Crystal & Space group & System & Theory & Remark & Result \\
\hline
wurtzite GaN & P63mc & Hg on Ga's site, charge +1, spin 1, about Cs symmetry, nucleus: Hg with 4 N at 2.12 to 2.29 Å, part of the defect, 2.28 Å from the atom with the most spin & DD-PBE0 on HSE06 geometries & - & net spin on the atom (in its Voronoi cell) 0.150 electrons \\
gaseous GaMe(hfac) & - & name: (hexafluoroacetylacetonato)(methyl)gallium & binary-encounter-Bethe (BEB) theory on Hartree-Fock orbitals with an ωB97M-V threshold & this method missed its lab check & peak total electron-impact ionization cross section 20.4 Å² \\
GaSb & No. 216 & under a constant hydrostatic pressure of 4 GPa, in tension along [100], other stresses relaxed, stress and strain counted from the hydrostatic state & r²SCAN & - & strain enthalpy (at 15% tensile strain) 134.7 meV/atom; strain enthalpy (at 17.5% tensile strain) 181.5 meV/atom; strain enthalpy (at 20% tensile strain) 233.2 meV/atom; strain enthalpy (at 22.5% tensile strain) 288.1 meV/atom; strain enthalpy (at 25% tensile strain) 345.3 meV/atom; strain enthalpy (at 26.5% tensile strain) 380.0 meV/atom \\
MoF$_6$_ads + Si(CH$_3$)$_3$_ads → MoF$_5$_ads + SiF(CH$_3$)$_3$_ads over Mo(110) & - & - & harmonic transition-state theory on r2SCAN+rVV10//rev-vdW-DF2 & the same calculation in rev-vdW-DF2 missed its lab check on barriers; only an estimate, as no saddle converged; further bonds break past the saddle & log10 of the backward rate constant in s⁻¹ (300 °C, per site at unit coverages) -0.7 \\
hydroxylated monoclinic ZrO2(-111), with 4.5 bridging OH per nm² & - & O atom (bonded to C and Hf, and to Zr of the surface; one of 2 alike) of intact adsorbed Hf(OMe)4, coverage 0.75 per nm² & r2SCAN ΔSCF on r2SCAN+rVV10 geometries & not checked against measurements; a bond of the surface opens & core-level O 1s binding-energy shift (relative to O bonded to C and Hf in gaseous Hf(OMe)4) -0.66 eV; initial-state part of the O 1s shift (relative to O bonded to C and Hf in gaseous Hf(OMe)4) 0.66 eV; final-state (screening) part of the O 1s shift (relative to O bonded to C and Hf in gaseous Hf(OMe)4) -1.32 eV \\
CH$_3$ on the Al-precovered (3.9 atoms nm⁻²), Al/Ir-terminated IrAl(110) surface & - & 1.02 nm² cell & rev-vdW-DF2 & this method missed its lab check on clean surfaces & adsorption energy (negative if bound) -2.94 eV; change in adsorption energy from the clean surface (positive if weaker) -0.90 eV \\
β-Ga2O3 & C2/m & Ca on Ga's site, charge 0, spin 1/2, on the Ga site with 6 O at a mean 2.00 Å, about C1 symmetry, nucleus: Ga with 4 O at 1.81 to 1.91 Å, 1.91 Å from the atom with the most spin & HSE & - & quadrupole coupling eQVzz/h of ⁶⁹Ga 37.1 MHz; field-gradient asymmetry η 0.22; net spin on the atom (in its Voronoi cell) -0.005 electrons; net s spin on the atom (in its PAW sphere) -0.004 electrons; net p spin on the atom (in its PAW sphere) -0.009 electrons; net d spin on the atom (in its PAW sphere) 0.005 electrons \\
polar orthorhombic (Pca21) ZrO2 with Al on 3.12% of the cation sites and V on 3.12% of the cation sites & - & stress-free, one quasi-random Zr30AlVO64 cell, single domain, axis 1 the long one and 3 along the polarization as counted from fluorite & HSE & not checked against measurements & elastic constant C11 274 GPa; elastic constant C22 381 GPa; elastic constant C33 385 GPa; elastic constant C23 128 GPa; elastic constant C13 79 GPa; elastic constant C12 109 GPa \\
a-HfO$_2$ on monolayer WS$_2$ & - & S atom (bonded to 3 W at 2.38 to 2.39 Å; 3.0 Å from the defect's centre; 1.6 Å into the monolayer WS2 from the interface) at an O dangling bond (backed by two Hf) with Cl in place of the O (charge 0; 1.0 Å into the amorphous HfO2 from the interface) in a stack & HSE06 on HSE06+D3(BJ) geometries & one small model of the interface & intrinsic-atomic-orbital (IAO) charge of S (ground state) -0.16 e \\
a shorted capacitor of polar (Pca21) HfO2 (001) between Ti-ended TiB2(0001) electrodes & - & 8 cation planes thick, AlB2-type TiB2 strained to fit the film, abrupt single-domain model, polarization counted from cubic fluorite & r2SCAN+rVV10 & this method missed its lab check; includes any change in the interface's bonding & change in the electron barrier on polarization switching (pointing away from the electrode minus toward it) 0.43 eV; effective screening length 0.038 Å \\
hydroxyl-covered (0001) face of alpha-Al$_2$O$_3$ bearing 15.3 bridged OH groups per square nanometre & - & C atom (in C9H24N3Zr; bonded to 2 H, N and C; one of 3 alike) of the adsorbed product of the step O-H* + Zr(NEtMe)4 → O-Zr(NEtMe)3* + HNEtMe, coverage 0.73 per nm² & r2SCAN ΔSCF on r2SCAN+rVV10 geometries & its lab check passed, but had no case like this; the product may have lower forms & core-level C 1s binding energy (from the vacuum level of the adsorbate-free surface, calibrated to one measured line) 289.35 eV \\
amorphous In-Ga-Zn-O (In:Ga:Zn = 1:3:6) & - & Zn atom (neighbours O at 1.89, 1.98, 2.01 and 2.48 Å; nearest metal Ga at 2.90 Å; 3.95 Å from the defect) at interstitial H (charge +1; as a hydroxyl; nearest metals Ga at 2.4 Å, Zn at 2.6 Å, Zn at 2.6 Å, Ga at 2.8 Å and Zn at 3.1 Å) & HSE06 ΔSCF on r2SCAN geometries & not checked against measurements; a learned potential made the glass; without the cell's charged background, about 0.2 eV higher per unit of positive charge & core-level Zn 2p binding-energy shift (relative to its element's mean in the defect-free film) 1.04 eV \\
Bi$_3$SbTe$_6$ & No. 166 & Te-site P, an ordered alloy, on the 6c site with 3 Bi neighbours at a mean 3.07 Å & r2SCAN+rVV10 with HSE06 band edges + a hydrogenic model with r2SCAN's band mass & spin-orbit coupling matters here, and is left out; this method missed its lab check & transition level above valence band (0/-1) 0.00 eV; transition level below conduction band (0/-1) 0.70 eV \\
β-Si3N4(0001) with 6.0 OH and 6.0 NH per nm² & - & etch step (*N)2(*NH)Si(OH) + H2O(g) + H2O(g) → (*N)(*NH)Si(OH)2 + *NH + H2O(g) (H2O breaking the Si-N back bond (to *N), with a second H2O as the proton's relay), 1.50 nm² cell & r2SCAN+rVV10 & one edge is a state of the slab's back; the surface is metastable, as it has a lower form & calculated gap of the thin slab with its surface states (before the step) 4.63 eV; calculated gap of the thin slab with its surface states (after the step, with any gaseous product gone) 4.64 eV \\
the reactant complex of the gas-phase abstraction Ru(cod)(CO)3 + NH2 → Ru(cyclo[CH2CH2CHCHCH2CHCHCH])(CO)3 + NH3 & - & doublet; cod: 1,5-cyclooctadiene & ωB97X-D3(BJ) & - & C-H distance (bond that the reaction breaks) 1.10 Å; C-H Mayer bond order (bond that the reaction breaks) 0.93; N-H distance (bond that the reaction forms) 2.86 Å; N-H Mayer bond order (bond that the reaction forms) 0.00 \\
amorphous HfO2 with 6.7 F per nm² & - & Cl atom (in Cl5Si2; bonded to Si; one of 4 alike) of reacted Si2Cl6 (split into Cl5FSi2 (with F from the slab, on Hf) and Cl (on Hf)), coverage 0.84 per nm² & r2SCAN ΔSCF on r2SCAN+rVV10 geometries & its lab check passed, but had no case like this; one small patch, and a learned potential made the glass; the surface is metastable, as it has a lower form; other products may be lower & core-level Cl 2p3/2 binding energy (from the vacuum level of the adsorbate-free surface, calibrated to one measured line) 206.17 eV \\
amorphous SrTiO3 & - & reaction Ti-O + H2 → Ti-H + H-O of one molecule with one Ti-O bond, at one 1.79 Å bond picked for a low transition state, with the attacked Ti bonded to 5 O, and the leaving O to 1 Ti and 3 Sr at angles of 108°, 119° and 131° to the bond & transition-state theory on r2SCAN+rVV10 & not checked against measurements; a learned potential made the glass; other bonds change too; may be several orders of magnitude too high; the search is unsure in glasses with a metal; reducing the cations instead may be far more favourable; includes the molecule's move from another atom, where it may react more easily; the attacked bond doesn't fully break; no tunnelling or back reaction & log10 of the rate constant in s⁻¹ (once the molecule is beside the bond, 25 °C) 6.7 \\
the reaction NH3* + O* → NH2* + OH* on Ir(111) precovered with 6.8 CN per nm² & - & 1.03 nm² cell & rev-vdW-DF2 & this method missed its lab check on clean surfaces' barriers; the layer rearranges into a higher form than its reference, and a lower one may exist; the search may have missed a lower arrangement of the layer & activation barrier from the separately adsorbed reactants 1.41 eV; reverse activation barrier from the separately adsorbed products 0.52 eV; energy of the transition state less that on the clean surface, both relative to the gas 0.25 eV \\
adsorbate-free Si(001)-(2x1) & - & band of the Si-H stretch of SiH bonded to three Si (one mode per cell) at the reacting site after the step GeH4(g) → GeH3* + H* (at the two atoms of one dimer (bare Si and bare Si)), 2.4 nm² cell & r2SCAN+rVV10 & not checked against measurements; the product may have lower forms & infrared intensity (per cell, field normal to the surface) 15 km/mol \\
Cu$_2$O(111) (clean surface) & - & etch step SF4(g) → F (on 1 Cu) + SF3 (on 1 O), with the surface's Cu-Cu, Cu-Cu, Cu-Cu, Cu-Cu and Cu-Cu formed, and Cu-Cu, Cu-Cu, Cu-Cu, Cu-Cu and Cu-Cu parted (SF4 breaking its S-F bond), 1.24 nm² cell & r2SCAN+rVV10 & the reference surface relaxed to a lower form; the surface is metastable, as it has a lower form & highest occupied level of the slab (before the step, relative to vacuum) -5.04 eV; lowest unoccupied level of the slab (before the step, relative to vacuum) -4.19 eV; change in the cell's outward dipole (with the products adsorbed, from the surface before the step) -0.14 e Å \\
amorphous In-Ga-Zn-O (In:Ga:Zn = 5:1:3) & - & Zn atom (bonded to 4 O at 1.93 to 2.04 Å), defect-free, quenched sample 6 & HSE06 on r2SCAN geometries & such values missed their lab check; a learned potential made the glass & quadrupole coupling C_Q of ⁶⁷Zn 20.6 MHz \\
CH$_2$CCHCO* → CHCCHCO* + H* on Al/Ru-terminated RuAl(110) & - & - & harmonic transition-state theory on rev-vdW-DF2 & this method missed its lab check on barriers & log10 of the forward rate constant in s⁻¹ (200 °C) 13.0; log10 of the forward rate constant in s⁻¹ (300 °C) 13.0; log10 of the forward rate constant in s⁻¹ (400 °C) 13.1; log10 of the backward rate constant in s⁻¹ (300 °C, per site at unit coverages) 6.8 \\
a 5-atom In cluster on bare RuO2(110) & - & unreacted with the surface & GGA-PBEsol & the same calculation in r2SCAN+rVV10 missed its lab check; the slab's magnetism may be an artefact & energy of the heaped or upright form less the flat-lying form 0.59 eV \\
a 6-atom Sb cluster on bare cubic TaN(100), distorted & - & lowest form found, unreacted with the surface & r2SCAN+rVV10 & this method missed its lab check; a larger cell may hold a lower, longer shape; the slab's magnetism may be an artefact; a soft, vacancy-free slab, unlike the real crystal & energy to detach one atom as an isolated adatom 0.72 eV \\